DFT results

[DFT-HSE06] As vacancy close to the interface between Al2O3 and the cation-terminated (001) surface of In0.5Ga0.5As, 4.9 Å deep in In0.5Ga0.5As, measured from interface 1 (upper cation-terminated (001) face of In0.5Ga0.5As against Al2O3), 2 Ga + 2 In neighbours (remark: one site in one model; one charge is only metastable; the defect moves or rebonds away from this site; includes a wider rearrangement of the stack; this method missed its lab check; includes rebonding): vertical level above valence band of In0.5Ga0.5As (charge -2 to -3) = 1.45 eV, relaxation energy after the vertical transition (charge -2 to -3) = 0.34 eV, vertical level above valence band of In0.5Ga0.5As (charge -3 to -2) = 0.84 eV, relaxation energy after the vertical transition (charge -3 to -2) = 0.27 eV, mass-weighted displacement ΔQ between the charge states (-2/-3) = 7.6 amu^½ Å